At the ωB97X-D3(BJ) level, the prereaction complex for the addition WO<sub>2</sub>Cl<sub>2</sub>(g) + HCHO(g) → W(HCOO)(OH)Cl<sub>2</sub>(g) (S = 0) shows a scissile H–C bond distance of 1.11 Å, a hydrogen-carbon bond order from Mayer analysis for the bond that the reaction breaks of 0.93, a H–O separation for the bond created by the reaction of 2.40 Å, a bond order (Mayer) of the H–O bond formed on going from reactants to products of 0.00, a C–O separation for the bond created by the reaction of 4.97 Å and a bond order (Mayer) of the C–O bond formed on going from reactants to products of 0.00.
According to r²SCAN-D4//PBE0-D3(BJ), the gas-phase reaction BBr3(OMe2) → BBr3 + Me2O (remark: this method missed its lab check) has a BDE_298 of 48.0 kJ/mol.
According to scalar-relativistic r²SCAN, the isolated neutral V–Sr diatomic system (lowest state found, positive when the dipole vector (− to +) points toward Sr) has an electric dipole moment μ(r = 2 Å) of 2.81 D, an electric dipole moment μ(r = 2.2 Å) of 1.48 D, an electric dipole moment μ(r = 2.4 Å) of 0.58 D and an electric dipole moment μ(r = 2.6 Å) of 0.19 D.
According to PBEsol on r²SCAN+rVV10 geometries, a free-standing rock-salt (Fm-3m) MgO(110) slab with 10 cation layers ((2×2) surface cell of 50 Å², 3 H<sub>2</sub>O adsorbed per side) (remark: the same calculation in r2SCAN+rVV10 missed its lab check) has a surface energy (mean of both faces, relative to the crystal and free H2O at 0 K) of 0.25 J/m^2 and an E<sub>ads</sub> per H<sub>2</sub>O on the clean slab (negative if exothermic) of -2.182 eV.
At the r²SCAN level, the fluorine-hydrogen pair (F<sub>O</sub>–H<sub>i</sub>) in wurtzite BeO (charge 0, atom: F with 2 Be at 1.55 to 1.56 Å, part of the defect) shows a ground-state Bader charge of F of -0.93 e.
At the ωB97M-V without VV10//ωB97X-D3(BJ) level, gaseous Al(iBu)2 (name: diisobutylaluminium) shows a total dipole moment of 0.44 D.
At the r²SCAN level, GaAs (F-43m) with Al on 6.25% of the Ga sites (1.4×10²¹ cm⁻³) (periodic array of neutral dopants, at the undoped r2SCAN lattice, no spin-orbit coupling) (remark: not checked against measurements) shows a number of mobile carriers per dopant in the bands of the host of 0.00.
According to optB88-vdW//r²SCAN+rVV10, the reaction HfCl4 → HfCl3* + Cl* at a full inhibitor layer of N,N-dimethylaniline (bound by PhNMe2 → C8H10N* + ½ H2; 2.0 per nm²), less one molecule per cell, on bare W(110) surface (1.48 nm² supercell) (remark: not checked against measurements) has a ΔE<sub>rxn</sub> (separated reactants → adsorbed products) of -2.91 eV.